Computed values

HSE06 gives cesium manganese iodide (CsMnI3) in No. 194 ((0001) plane strained biaxially by +3%, remaining dimensions unchanged) (remark: doubtful: the step to a band edge, which was taken from another method's bands, may not hold here) a computed energy gap of 4.0 eV.

HSE06@PBE predicts that K3Sb in P63/mmc has a computed energy gap of 1.0 eV. In the lab, K3Sb (P63/mmc) shows a band gap of 1.1 eV (hexagonal, Na3As type, n-type).

LAK gives Nb2CGe in No. 166 a computed energy gap of 0.0 eV. As measured, Nb2CGe (P63/mmc) has a band gap of 0 eV (a metal, no gap).

LDA predicts that Bi3SbTe6 in No. 160 (remark: doubtful: the gap is so narrow that the bands may be crossed or inverted) has a computed energy gap of 0.1 eV.

PBE gives Li2ZrTeO6 in R3 (+1.6% biaxial strain in the (0001) plane, other dimensions held) a computed energy gap of 2.7 eV. In the lab, unstrained Li2ZrTeO6 (R3) shows a band gap of 4.06 eV.

WC predicts that LiDyPCl in No. 160 has a computed energy gap of 0.0 eV.

HSE06 gives YbMg2Sb2 in No. 164 ((0001) biaxial strain, ε = -1.5%) (remark: 4f levels left out) a computed energy gap of 1.4 eV.

HSE06@PBE gives SnZnO2 in No. 99 a computed energy gap of 2.2 eV.